With optB88-vdW//rev-vdW-DF2, we obtain for the elementary step CHOH* → CH* + OH* over Ir(111) in the presence of 5.8 preadsorbed CH₃C species per nm² (surface cell area 1.03 nm²) (remark: the same calculation in rev-vdW-DF2 missed its lab check on clean surfaces' barriers) an activation barrier from the adsorbed reactant of 0.66 eV, a reverse activation barrier from the separately adsorbed products of 0.80 eV and an energy of the transition state less that on the clean surface, both relative to the gas of 0.32 eV.
With r2SCAN+rVV10//rev-vdW-DF2, we obtain for the reaction Cu(P(CH3)3)(acac)* → Cu(CH3C(O)CHC(CH2)O)(P(CH3)3)* + H* on Al/Cu-terminated η2-CuAl(001) (axes b < c < a) (acac: acetylacetonate) (remark: the same calculation in rev-vdW-DF2 missed its lab check) an activation barrier from the adsorbed reactant of 0.73 eV and an energy of the transition state relative to the gas-phase reactant of -2.88 eV.
Calculations on CH₃C(CH₂)NCCHN(a) → CH₃C(CH)NCCHN(a) + H(a) on CoSi₂(110)-Co/Si with r2SCAN+rVV10//rev-vdW-DF2 (remark: the same calculation in rev-vdW-DF2 missed its lab check) yield an activation barrier from the adsorbed reactant of 0.33 eV.
With optB88-vdW//rev-vdW-DF2, we obtain for NH₃(ads) → NH₂(ads) + H(ads) on Rh(111) at a PF₃ precoverage of 3.0 nm⁻² (surface cell area 1.01 nm²) (remark: the same calculation in rev-vdW-DF2 missed its lab check on clean surfaces' barriers) an activation barrier from the adsorbed reactant of 1.46 eV, a reverse activation barrier from the separately adsorbed products of 1.18 eV and an energy of the transition state less that on the clean surface, both relative to the gas of -0.12 eV.
Calculations on bond scission in CH₂* yielding CH* + H* on Si-terminated TaSi₂(10-12) after adsorption of an additional 15.7 Si atoms nm⁻² (surface cell area 1.53 nm²) with optB88-vdW//rev-vdW-DF2 (remark: the same calculation in rev-vdW-DF2 missed its lab check on clean surfaces' barriers; the layer has a lower arrangement that the search missed; the barrier may be too high, as the path starts above the reactants' lowest state; the surface itself rearranges; the layer is metastable; only an estimate, as no saddle converged) yield an activation barrier from the adsorbed reactant of 1.97 eV and an energy of the transition state less that on the clean surface, both relative to the gas of 0.63 eV.
Calculations on the reaction Ni(CH3C(O)CHC(CH2)O)(acac)* → Ni(acac)* + CH3C(O)CHC(CH2)O* on Al-terminated Ni2Al3(10-11) (acac: acetylacetonate) with optB88-vdW//rev-vdW-DF2 (remark: the same calculation in rev-vdW-DF2 missed its lab check; the barrier may be far too high, as the path may not begin at the reactant's lowest pose) yield an activation barrier from the adsorbed reactant of 0.84 eV.
Calculations on the reaction Al(CH3)3* → Al(CH3)2* + CH3* on Al-terminated D023-ZrAl3(110) with optB88-vdW//rev-vdW-DF2 (remark: the same calculation in rev-vdW-DF2 missed its lab check; it probably has a faster way to split; further bonds break past the saddle; the top lies below the separated reactants or products) yield an activation barrier from the adsorbed reactant of 0.01 eV and an energy of the transition state relative to the gas-phase reactant of -1.16 eV.
With r2SCAN+rVV10//rev-vdW-DF2, we obtain for the reaction Ru(cyclo[CCHCHCHCHCH])(chd)* → Ru(chd)* + cyclo[CCHCHCHCHCH]* on Al/Ru-terminated RuAl(110) (chd: 1,3-cyclohexadiene) (remark: the same calculation in rev-vdW-DF2 missed its lab check; an adsorbate's ring lies on the surface, and has nearly left its metal; the slab's lower magnetic state isn't used) an activation barrier from the adsorbed reactant of 1.37 eV.
Calculations on the reaction Ru(PhEt)(chd)* → Ru(PhEt)* + chd* on Ru(10-15) precovered with 1.2 PhEt per nm² (1.69 nm² cell, PhEt: ethylbenzene, chd: 1,3-cyclohexadiene) with optB88-vdW//rev-vdW-DF2 (remark: the same calculation in rev-vdW-DF2 missed its lab check on clean surfaces' barriers; an adsorbate's ring lies on the surface, and has nearly left its metal; close to its periodic image, so may depend on the cell's size) yield an activation barrier from the adsorbed reactant of 0.50 eV.
Calculations on the reaction HfCpCl* → HfCl* + (Cp)* on Hf/N-terminated HfN(100) with RPBE//rev-vdW-DF2 (remark: only an estimate, as no saddle converged) yield an activation barrier from the adsorbed reactant of 1.85 eV.
With RPBE//rev-vdW-DF2, we obtain for CH₃* → CH₂* + H* on CH₃-precovered Mo(321) (7.2 CH₃/nm²) (surface cell area 1.11 nm²) (remark: the search may have missed a lower arrangement of the layer) an activation barrier from the adsorbed reactant of 0.48 eV, a reverse activation barrier from the separately adsorbed products of 0.94 eV and an energy of the transition state less that on the clean surface, both relative to the gas of 0.40 eV.
Calculations on HCl dissociation (HCl* → Cl* + H*) on Ni/Si-terminated NiSi(111) carrying 6.9 preadsorbed Cl per square nanometre (surface cell area 1.16 nm²) with optB88-vdW//rev-vdW-DF2 (remark: the same calculation in rev-vdW-DF2 missed its lab check on clean surfaces' barriers) yield an activation barrier from the adsorbed reactant of 0.72 eV, an energy of the transition state relative to the gas-phase reactant of 0.38 eV and an energy of the transition state less that on the clean surface, both relative to the gas of 0.59 eV.